DFT results

Within HSE06 + transition-state theory with r2SCAN prefactors, the H_O defect, a single H in place of O, in a-InGaZnO4 (average over sites) (remark: a learned potential made the glass; not checked against measurements; in r2SCAN it would probably ionise first at some sites) is found to have a log10 of the lowest-barrier hop's rate per second (charge +1, H moves among the metals, at 100 °C) of -12.1, a log10 of the lowest-barrier hop's rate per second (charge +1, H moves among the metals, at 250 °C) of -4.8 and a log10 of the lowest-barrier hop's rate per second (charge +1, H moves among the metals, at 400 °C) of -0.8.